First-principles data

[r2SCAN+rVV10] Cu3Bi [P-3m1]: width of the hyperbolic frequency range = 0.00 eV, average interband ε₂ between 800 and 2500 nm = 35